Simulation summary

Within a mean-field microkinetic model on rev-vdW-DF2 (worse than guessing on published processes), thermally activated ALD of MoSi2 on the silicon-terminated (10-11) plane of its hexagonal form, dosing MoCl5 and then Si3H8 (doses: 10 Pa for 2 s then 100 Pa for 10 s, with 5 s purges) (remark: this model missed its lab check; some by-products' volatility is assumed; saturation is unsure, as dense layers rebuild the surface; no growth of MoSi2; that may be false, as this functional puts deposition too far uphill; the amount may depend on the film's assumed reach) is found to have a net Mo growth per cycle (100 °C) of 0.00 atoms/nm², a net Si growth per cycle (100 °C) of 0.00 atoms/nm², a net Mo growth per cycle (200 °C) of 0.00 atoms/nm², a net Si growth per cycle (200 °C) of 0.00 atoms/nm², a net Mo growth per cycle (300 °C) of -0.070 atoms/nm² and a net Si growth per cycle (300 °C) of -0.14 atoms/nm². the Mo(acac)3/HCOOH thermal ALD process for Mo on Mo(110) (doses: 10 Pa for 2 s then 100 Pa for 10 s, with 5 s purges, acac: acetylacetonate) was studied in a mean-field microkinetic model on optB88-vdW//rev-vdW-DF2 (worse than guessing on published processes) (remark: this model missed its lab check; the precursor already loosens a ligand as it lands; the model has no sink for the precursor's carbon, so any that stays limits growth; saturation is unsure, as dense layers rebuild the surface; self-limited growth), where its net Mo growth per cycle (400 °C) equals 1.3 atoms/nm². Within a mean-field microkinetic model on RPBE//rev-vdW-DF2 (worse than guessing on published processes), thermally activated (plasma-free) ALD of Mo5Si3 on Mo5Si3(110) with Si termination, half-cycles in the order MoBr4, SiH4 (doses: 10 Pa for 2 s then 100 Pa for 10 s, with 5 s purges) (remark: this model missed its lab check; growth from the precursor alone may be false; some by-products' volatility is assumed; self-limited growth, off the film's composition; the amount may depend on the film's assumed reach) is found to have a net Mo growth per cycle (400 °C) of 6.4 atoms/nm² and a net Si growth per cycle (400 °C) of 13 atoms/nm².